[RPBE ΔSCF on r2SCAN+rVV10 geometries] TaN(100) (cubic, clean, distorted), surface Ta atom (bonded to 5 N, and to N and Si of the adsorbate; 0.4 Å below the adsorbate-free surface's top heavy atom) beside reacted SiH3(NiPr2) (split into C6H16NSi (on N and Ta) and H (on Ta)), adsorbed at a surface density of 0.65 × 10¹⁴ per cm² (remark: its lab check passed, but had no case like this; the thin slab distorts; the surface is metastable, as it has a lower form; the slab is probably too thin, so it may be 0.4 eV off; other products may be lower): Ta 4f7/2 chemical shift referenced to the substrate's own Ta 4f7/2 line = -0.08 eV
[PBEsol ΔSCF on r2SCAN+rVV10 geometries] clean Ru(0001), Ta atom (in C8H24N4Ta; bonded to 4 N, and to 3 Ru of the surface) of the adsorbed product of the step Ta(NMe2)5 → Ta(NMe2)4* + NMe2*, adsorbed at a surface density of 0.99 × 10¹⁴ per cm² (remark: not checked against measurements; the product may have lower forms; less sure for a transition metal in a compound): core-level Ta 4f7/2 binding-energy shift (relative to Ta bonded to 5 N in gaseous Ta(NMe2)5, after adding the adsorbate-free surface's work function) = -0.06 eV
[r2SCAN ΔSCF on r2SCAN+rVV10 geometries] amorphous InGaZnO4 with 6.9 OH per nm², Ta atom (bonded to 5 Cl, and to O of the surface) of intact adsorbed TaCl5, coverage 0.86 per nm² (remark: not checked against measurements; one small patch, and a learned potential made the glass; the surface is metastable, as it has a lower form; at best metastable, as a reacted form is lower; a bond of the surface opens; less sure, as electrons probably drifted into a level that the hole pulls down; less sure for a transition metal in a compound): Ta 4f7/2 binding energy shift relative to Ta bonded to 5 Cl in gas-phase TaCl5 = -2.49 eV, Ta 4f7/2 final-state shift (screening part only) vs. Ta bonded to 5 Cl in TaCl5(g) = -1.06 eV
[HSE06 ΔSCF on r2SCAN+rVV10 geometries] hydroxylated monoclinic HfO2(001), with 7.6 bridging OH per nm², Ta atom (in Cl4Ta; bonded to 4 Cl, and to 2 O of the surface) of the adsorbed product of the step O-H* + TaCl5 → O-TaCl4* + HCl, coverage 0.95 per nm² (remark: not checked against measurements; the product may have lower forms; less sure for a transition metal in a compound): Ta 4f7/2 binding energy shift relative to Ta bonded to 5 Cl in gas-phase TaCl5 = -2.13 eV
[PBEsol ΔSCF on r2SCAN+rVV10 geometries] trimethylsilylated α-cristobalite SiO2(101) (2.4 OSiMe3/nm², 2.4 OH/nm²), Ta atom (bonded to 5 Cl, and to O of the surface) of intact adsorbed TaCl5, adsorbed at a surface density of 0.61 × 10¹⁴ per cm² (remark: not checked against measurements; one of several forms of this termination; less sure, as electrons probably drifted into a level that the hole pulls down; less sure for a transition metal in a compound): Ta 4f7/2 binding energy shift relative to Ta bonded to 5 Cl in gas-phase TaCl5 = -1.75 eV